DFT results

Calculations on the (110) facet of Hf₂RhZn (space group P4/mmm, No. 123) (7.0 Å slab) with r2SCAN yield an electronic density of states near the Fermi level (within about 0.2 eV) of 0.674 states/eV per atom.
Calculations on Au substituting for Pt (site 1 of 3) in La2Pt4Al3Si (space group P-4m2) (1 in 16) with PBEsol yield an electronic density of states near the Fermi level (within about 0.4 eV) of 0.602 states/eV per atom.
With PBEsol, we obtain for TaMnNi14 (space group P4/mmm) an electronic density of states near the Fermi level (within about 0.4 eV) of 1.409 states/eV per atom, a spin polarization P close to the Fermi level of -26.62 % and a maximum local spin moment of 2.995 Bohr magnetons.
Calculations on the (101) facet of Mg₄HfAg₅ (space group P4/mmm, No. 123) (9.4 Å slab) with r2SCAN yield a computed band-gap energy of 0.00 eV.